compound & symmetry & case & functional & remark & result \\
\hline
La3TiSb5 & P63/mcm & (10-11) surface, ending in TiSb2 over La & r2SCAN+rVV10 & - & work function Φ 4.34 eV \\
Sr$_3$AlSb$_3$ & Cmce & Li substituting for Sr, 8f (0, 0.19, 0.15) & hybrid DFT (HSE06) & - & ε(-/0) − E$_v$ 0.03 eV; E$_c$ − ε(-/0) 1.00 eV \\
m-HfO$_2$ & - & complex of Si substituting for Hf and Ti substituting for Hf & DFT (r2SCAN) & the host may rearrange around Si_Hf–Ti_Hf(+2) & ε(+/2+) − E$_v$ -0.27 eV \\
Fr2BeH4 & Pnma & - & DFT (r2SCAN) & - & V/N 20.6 A^3/atom \\